Simulation summary

Within DFT (LDA), the Al3Cu3Ni (11-20) surface (R3m) (4.0 Å film) (remark: doubtful: it includes the strain energy of another functional's geometry) is found to have a specific surface energy of 1.78 J m⁻².
Within HSE12s, the Rh5Y4Ca (110) surface (P4/mmm) (7.2 Å film) (remark: doubtful: it includes the strain energy of another functional's geometry) is found to have a specific surface energy of 1.37 J m⁻².
the InZn2La4 (0001) surface (R-3m) (8.4 Å film) was studied in WC (remark: doubtful: it includes the strain energy of another functional's geometry), where its specific surface energy equals 0.93 J m⁻².
Within optB88-vdW, the AlIr2HfSr (100) surface (I-4m2) (17.0 Å film) (remark: doubtful: it includes the strain energy of another functional's geometry) is found to have a specific surface energy of 1.66 J m⁻².
The (010) surface of Ti2TaNb3 (P-1) (10.7 Å film) was studied in PET-OMAD-S (machine-learned potential), where its specific surface energy equals 2.16 J m⁻².
The (11-20) surface of KIrF6 (R-3m) (15.2 Å film) was studied in hybrid DFT (HSE06), where its specific surface energy equals 0.05 J m⁻².
the Ni4PdSc5 (110) surface (P4/mmm) (8.9 Å film) was studied in SevenNet-0 (machine-learned potential), where its specific surface energy equals 1.07 J m⁻².
the ZnPtSr (10-10) surface (P-62m) (18.8 Å film) was studied in hybrid DFT (HSE06) (remark: doubtful: it includes the strain energy of another functional's geometry), where its specific surface energy equals 0.81 J m⁻².
the ZnMg3Ca (010) surface (P21/m) (8.5 Å film) was studied in HSEsol (remark: doubtful: it includes the strain energy of another functional's geometry), where its specific surface energy equals 0.78 J m⁻².
Within hybrid DFT (HSE06), the KRb4I5 (110) surface (I4/mmm) (14.5 Å film) is found to have a specific surface energy of 0.08 J m⁻².
the Nb10Ge7 (10-11) surface (P-31m) (8.4 Å film) was studied in hybrid DFT (HSE06) (remark: doubtful: it includes the strain energy of another functional's geometry), where its specific surface energy equals 1.98 J m⁻².
Within DFT (r2SCAN), the Ga4Rh (001) surface (P-421c) (13.0 Å film) is found to have a specific surface energy of 1.08 J m⁻².
Within DFT (PBEsol), the (010) surface of CrIrNi (P21/m) (10.4 Å film) is found to have a specific surface energy of 2.76 J m⁻².
Within DFT (PBEsol), the Nb3TaC2N2 (11-20) surface (P-6m2) (7.5 Å film) is found to have a specific surface energy of 3.35 J m⁻².
the Cu2LaP2 (100) surface (I4/mmm) (5.8 Å film) was studied in DFT (LDA) (remark: doubtful: it includes the strain energy of another functional's geometry), where its specific surface energy equals 1.54 J m⁻².
Within DFT (PBEsol), the dilithium sulfide (11-20) surface (P63/mmc) (9.7 Å film) is found to have a specific surface energy of 0.51 J m⁻².
The (11-20) surface of RbMgCrBr6 (P312) (10.0 Å film) was studied in DFT (PBEsol), where its specific surface energy equals 0.24 J m⁻².
Within DFT (PBEsol), the AlNiRuNb (110) surface (F-43m) (8.6 Å film) is found to have a specific surface energy of 2.10 J m⁻².
Within hybrid DFT (HSE06), the ULiN2 (001) surface (I41/amd) (11.0 Å film) (remark: doubtful: it includes the strain energy of another functional's geometry) is found to have a specific surface energy of 0.77 J m⁻².
The (110) surface of La6Co2N (C2/m) (7.5 Å film) was studied in DFT (r2SCAN), where its specific surface energy equals 0.60 J m⁻².
Within DFT (PBEsol), the GaPtS (001) surface (P21) (8.4 Å film) is found to have a specific surface energy of 0.75 J m⁻².
the Ni3La2Si2 (100) surface (C2/m) (9.5 Å film) was studied in DFT (PBEsol), where its specific surface energy equals 1.35 J m⁻².
Within hybrid DFT (HSE06), the LaTeSe2O (100) surface (P4/nmm) (8.2 Å film) (remark: doubtful: it includes the strain energy of another functional's geometry) is found to have a specific surface energy of 0.61 J m⁻².
the Cu8Ag (0001) surface (R-3) (12.5 Å film) was studied in SOGGA (remark: doubtful: it includes the strain energy of another functional's geometry), where its specific surface energy equals 1.79 J m⁻².
the CuNi2Co2 (10-10) surface (P-3m1) (8.5 Å film) was studied in DFT (r2SCAN) (remark: doubtful: it includes the strain energy of another functional's geometry), where its specific surface energy equals 2.60 J m⁻².
Within PET-MAD-S 1.6 (machine-learned potential), the PdHf2Ge2 (100) surface (P4/mbm) (9.8 Å film) is found to have a specific surface energy of 1.91 J m⁻².
the InPd3 (100) surface (Pmmn) (6.9 Å film) was studied in PET-OMat-S (machine-learned potential), where its specific surface energy equals 1.10 J m⁻².
the NiPt3Fe4 (110) surface (P4/mmm) (5.6 Å film) was studied in hybrid DFT (HSE06) (remark: doubtful: it includes the strain energy of another functional's geometry), where its specific surface energy equals 2.05 J m⁻².
the Ca4S3 (10-11) surface (R-3m) (10.2 Å film) was studied in DFT (PBEsol), where its specific surface energy equals 1.06 J m⁻².
The (11-20) surface of TaNb2VC2 (P3m1) (9.2 Å film) was studied in MACE-MPA-0 (machine-learned potential), where its specific surface energy equals 2.84 J m⁻².
Within DFT (r2SCAN), the In3Pt2Y2 (001) surface (C2/m) (13.6 Å film) is found to have a specific surface energy of 1.05 J m⁻².
Within EAM (force field), the Pd4MoW (101) surface (P4/mmm) (10.6 Å film) is found to have a specific surface energy of 1.91 J m⁻².